formula & space group & case & functional & average electron effective mass [mₑ] \\
\hline
potassium lithium tantalum oxide KLiTa₂O₆ & No. 146 & +1% uniaxial strain parallel to [0001] & DFT (PBEsol) & 0.87 \\
spinel In₂CdO₄ & - & - & r2SCAN meta-GGA & 0.20 \\
MgZnSe2 & R3m & - & DFT (PBEsol) & 0.13 \\
Sn₄SiGe₃N₈ & No. 1 & - & DFT (PBEsol) & 0.49 \\